DFT results

According to HSE06+D3, SiSe2 (Ibam, no. 72) has a theoretical smallest direct gap of 3.237 eV and a median energy of the optical transitions of 7.543 eV.
At the MACE-MPA-0 (machine-learned potential) level, In6GaP2Sb5 (R3m, no. 160) shows a bulk modulus of 45 GPa.
At the r2SCAN level, antiperovskite Sr3GeO (Pnma, no. 62) (-1.2% strain applied along the [010] axis) shows a longest distance from Sr to its first shell of neighbours of 2.574 Å and a mean transverse strain of 0.247 %.
At the PET-MAD-S 1.6 (machine-learned potential) level, magnesium lanthanum iridium germanide (MgLaIrGe2) (I-4m2, no. 119) shows a volume of 19.6 Å³ per atom.